Calculated properties

With DFT (PBEsol), we obtain for SbNO (Cc, no. 9) a reciprocal of the direction-averaged inverse hole effective mass of 2.485 mₑ, a G_VRH of 9.24 GPa, an isotropic Young's modulus in the Voigt–Reuss–Hill (VRH) scheme of 23.91 GPa, a Poisson's ratio (Voigt–Reuss–Hill average) of 0.293, a polycrystalline longitudinal sound velocity of 2.750 km/s and a shear sound speed (polycrystalline) of 1.487 km/s.
With vdW-DF2, we obtain for AsSe₂ (C2/m, no. 12) a reciprocal of the direction-averaged inverse hole effective mass of 0.391 mₑ.
With DFT (r2SCAN), we obtain for Al₃GaSb₂As₂ (Amm2, no. 38) a reciprocal of the direction-averaged inverse hole effective mass of 0.191 mₑ, a G_VRH of 38.27 GPa, an isotropic Young's modulus in the Voigt–Reuss–Hill (VRH) scheme of 95.61 GPa, a Poisson's ratio (Voigt–Reuss–Hill average) of 0.249, an empirically estimated Vickers hardness of 5.779 GPa and a polycrystalline longitudinal sound velocity of 5.132 km/s.
Calculations on HfSn3O8 (P2) with DFT (PBEsol) yield a reciprocal of the direction-averaged inverse hole effective mass of 2.408 mₑ and an energy of mixing ΔE_mix (reference states: SnO₂ and HfO₂, both in space group Pbcn) of 9.401 meV per atom.
With rVV10, we obtain for ScOI (C2/m) a reciprocal of the direction-averaged inverse hole effective mass of 0.713 mₑ.
Calculations on ScAsO₃ (R3m, no. 160) with DFT (r2SCAN) yield a reciprocal of the direction-averaged inverse hole effective mass of 1.863 mₑ, a G_VRH of 32.74 GPa, an isotropic Young's modulus in the Voigt–Reuss–Hill (VRH) scheme of 87.91 GPa, an elastic tensor component C11 of 188.0 GPa, an elastic tensor component C12 of 107.8 GPa and an elastic tensor component C13 of 57.00 GPa.
Calculations on Na₄C₄P₃N (Fmm2, no. 42) with optB88-vdW (remark: doubtful) yield a reciprocal of the direction-averaged inverse hole effective mass of 1.564 mₑ.
Calculations on Bi₅AsSb₂Se₄Te₈ (Pm, no. 6) with r2SCAN+D3(BJ) yield a reciprocal of the direction-averaged inverse hole effective mass of 0.274 mₑ.
Calculations on MgCdZn2Te4 (R3m) with BEEF-vdW yield a reciprocal of the direction-averaged inverse hole effective mass of 0.251 mₑ.
With SCAN+rVV10, we obtain for Pb₂Na₂S₃ (C2/m, no. 12) a reciprocal of the direction-averaged inverse hole effective mass of 0.443 mₑ.
Calculations on Ba₄GeTeIBr (P2/m, no. 10) with DFT (r2SCAN) (remark: doubtful: the gap is so narrow that the bands may be inverted) yield a reciprocal of the direction-averaged inverse hole effective mass of 0.505 mₑ.
With SCAN, we obtain for Sr₆N₂BiSb (Fm3̄m, no. 225) a reciprocal of the direction-averaged inverse hole effective mass of 0.214 mₑ and an energy of mixing ΔE_mix (reference states: Sr₃NBi and Sr₃NSb, both in space group Pm3̄m) of 0.839 meV per atom.
With DFT (PBEsol), we obtain for MnMg₂Br₆ (P3̄1m, no. 162) (remark: doubtful) a reciprocal of the direction-averaged inverse hole effective mass of 1.267 mₑ.
Calculations on Bi2In2GaSbSe9 (Cm) with PBEsol+D3(BJ) yield a reciprocal of the direction-averaged inverse hole effective mass of 0.751 mₑ.
Calculations on Hg₂Zn₂Cd₂S₃Se₃ (Cm, no. 8) with DFT (PBEsol) (remark: doubtful: the gap is so narrow that the bands may be inverted) yield a reciprocal of the direction-averaged inverse hole effective mass of 0.110 mₑ.
Calculations on Sn2SiGeS4Se4 (P-1) with HSE12 yield a reciprocal of the direction-averaged inverse hole effective mass of 0.425 mₑ.